Simulation summary

cinnabar (mercuric sulfide) [P3221, trigonal], N on the S site by HSE06 hybrid DFT (remark: further charges may be stable) => trap level E_t − E_v (2+/+) 0.60 eV, trap depth E_c − E_t (2+/+) 1.66 eV, trap level E_t − E_v (+/-) 1.16 eV, trap depth E_c − E_t (+/-) 1.11 eV